Ir5InAl4 (space group P4/mmm) was studied in BLYP, where its density of states within about 0.2 eV of the Fermi level equals 0.248 states/eV per atom.
Within DFT-PBEsol, the RuPtNiAl3(110) surface (space group P4mm, no. 99) (8.6 Å film) is found to have a density of states within about 0.2 eV of the Fermi level of 0.318 states/eV per atom.
Within DFT-PBEsol, the Ba5Sr2(11-20) surface (space group R-3m, no. 166) (10.2 Å film) is found to have a density of states within about 0.2 eV of the Fermi level of 1.252 states/eV per atom.
The (11-20) surface of TaNiCu (space group P-6m2) (8.3 Å film) was studied in rMS-RPBEl, where its density of states within about 0.2 eV of the Fermi level equals 0.931 states/eV per atom.
The (100) surface of AuSn5Sb4 (space group I4/mmm) (6.4 Å film) was studied in DFT-PBEsol (remark: doubtful), where its density of states within about 0.2 eV of the Fermi level equals 0.467 states/eV per atom.
Within PBEsol+D3, a two-dimensional structure of AsP (space group R-3m, no. 166) (3 layers) is found to have a density of states within about 0.2 eV of the Fermi level of 0.127 states/eV per atom.
Within r²SCAN+SOC, the Y6RuRh5(010) surface (space group Cmmm, no. 65) (7.2 Å film) is found to have a density of states within about 0.2 eV of the Fermi level of 0.630 states/eV per atom.
the V8Mo(101) surface (space group I4/mmm, no. 139) (5.6 Å film) was studied in r²SCAN+SOC, where its density of states within about 0.2 eV of the Fermi level equals 1.319 states/eV per atom.
MgSc3Pd2 (space group P4/mmm, no. 123) was studied in DFT (LDA), where its density of states within about 0.2 eV of the Fermi level equals 0.902 states/eV per atom.
Within DFT (r2SCAN), the (110) surface of CoFe (space group Pm-3m) (5.9 Å film) is found to have a density of states within about 0.2 eV of the Fermi level of 0.596 states/eV per atom, a spin polarisation near the Fermi level of -47.70 %, a largest spin moment on one atom of 3.131 μB and an orbital moment of the most magnetic element of 0.056 μB.
The (0001) surface of Ti6Bi2N (space group P-3m1) (9.6 Å film) was studied in HISS, where its density of states within about 0.2 eV of the Fermi level equals 0.512 states/eV per atom.
the Ti5In2Bi(100) surface (space group I4/mmm, no. 139) (4.2 Å film) was studied in hybrid DFT (HSE06), where its density of states within about 0.2 eV of the Fermi level equals 0.554 states/eV per atom.